At the r²SCAN level, LiTi3Pd2O [Fd-3m] shows a shear modulus of 55 GPa and a Young's modulus E of 147 GPa.
According to r2SCAN+rVV10, ZnBeTeSe [R3m] has a shear modulus of 36 GPa and a Young's modulus E of 91 GPa.
According to r²SCAN, CuIn2S4 [Fd-3m] has a shear modulus of 28 GPa and a Young's modulus E of 75 GPa.
According to r²SCAN, HfMnB4 [Cmmm] has a shear modulus of 208 GPa and a Young's modulus E of 483 GPa.
According to r2SCAN+rVV10, ZnIn2SnAs4 [I-4] has a shear modulus of 32 GPa and a Young's modulus E of 82 GPa.
According to PBEsol, B2 VRu [Pm-3m] has a shear modulus of 86 GPa and a Young's modulus E of 234 GPa.
At the r²SCAN level, Ga4BiSb3 [P-43m] shows a shear modulus of 32 GPa and a Young's modulus E of 79 GPa.
At the r²SCAN level, rocksalt ThGe shows a shear modulus of 48 GPa and a Young's modulus E of 123 GPa.
At the r²SCAN level, LaTaO4 [Cmc21] shows a shear modulus of 71.7 GPa and a Young's modulus E of 184 GPa.
According to r2SCAN+rVV10, Mg4VS5 [I4/m] has a shear modulus of 60 GPa and a Young's modulus E of 145 GPa.
At the r²SCAN level, CaLaInO2 [I4mm] shows a shear modulus of 20 GPa and a Young's modulus E of 50 GPa.
At the r²SCAN level, CeTiN2 [R-3m] shows a shear modulus of 125 GPa and a Young's modulus E of 313 GPa.
At the r2SCAN+rVV10 level, BPH4 [Pmn21] shows a shear modulus of 11 GPa and a Young's modulus E of 28 GPa.
According to r²SCAN, LiCu2Ge [Fm-3m] has a shear modulus of 46 GPa and a Young's modulus E of 121 GPa.
At the r2SCAN+D4 level, BiScAlTe3 [P-3m1] shows a shear modulus of 13 GPa and a Young's modulus E of 32 GPa.
At the r²SCAN level, Rb7Th2Se8 [P-1] shows a shear modulus of 9 GPa and a Young's modulus E of 24 GPa.